DFT results

According to transition-state theory on r²SCAN+rVV10 (no better than guessing on published processes), the initial uptake of bis(ethylcyclopentadienyl)ruthenium after the inhibitor butylphosphonic acid (100 Pa; a layer with a one-molecule gap in each cell wherever it stays, which leaves SiOCH with none) on bare Mo(110) versus methylated amorphous SiO2 (a model of SiOCH), with 2.8 Si-CH3 and 1.4 OH per nm² (precursor at 10 Pa) (remark: this method missed its lab check on sticking probabilities; first steps on ideal surfaces, not a film's selectivity; one patch of a glass that a learned potential made; the slab may have a lower form; this approach missed its lab check on selectivity; uptake on Mo(110) may be too low; uptake on SiOCH may be too high) has a log10 of the uptake selectivity for Mo(110) over SiOCH (ratio of rates) at 250 °C of -19.3 and a log10 of the uptake selectivity for Mo(110) over SiOCH (ratio of rates) at 350 °C of -17.1.